an O vacancy with added S near the interface of amorphous HfO2 on amorphous InGa3Zn2O8, 0.2 Å into the amorphous HfO2 from interface 1 by r2SCAN meta-GGA (remark: one site in one model; includes a wider rearrangement of the stack; not checked against measurements) → binding energy (positive if bound) relative to a free S atom (charge 0 before and after) 4.61 eV
S-decorated O vacancy near the interface of amorphous Al2O3 on amorphous InGa3Zn2O8, 0.3 Å deep in a-InGa3Zn2O8, measured from interface 1 by HISS (remark: one site in one model; includes a wider rearrangement of the stack; a lower structure may be missing; an unsure charge correction; not checked against measurements) → binding energy (positive if bound) relative to a free S atom (Fermi level at the VBM of amorphous InGa3Zn2O8) 6.50 eV, binding energy (positive if bound) relative to a free S atom (Fermi level at mid-gap of amorphous InGa3Zn2O8) 2.69 eV
S-decorated O vacancy near the interface of amorphous Al2O3 on amorphous InGaZnO4, 5.1 Å deep in a-Al2O3, measured from interface 1 by HSE06 hybrid DFT (remark: one site in one model; a nearby site is lower; a lower state of another sort isn't counted; a lower structure may be missing; not checked against measurements) → binding energy (positive if bound) relative to a free S atom (charge +2 before and after) 1.95 eV, binding energy (positive if bound) relative to a free S atom (Fermi level at the CBM of amorphous InGaZnO4) 3.36 eV